Calculated properties

Within r2SCAN+rVV10, Rh(111)-supported Zn5 cluster (adsorption only, no surface reaction) (remark: this method missed its lab check; a larger cell may hold a lower, longer shape; the slab's magnetism may be an artefact) is found to have an E$_{upright}$/heaped − E$_{flat}$ of 0.76 eV.
Within DFT (PBEsol), a 6-atom Au cluster on hydroxylated monoclinic HfO2(-111), with 2.3 terminal OH and 2.3 bridging OH per nm² (unreacted with the surface) (remark: the same calculation in r2SCAN+rVV10 missed its lab check; rests on an intact structure that is metastable against reacting with the surface; the flat form isn't level) is found to have an E$_{upright}$/heaped − E$_{flat}$ of -0.02 eV.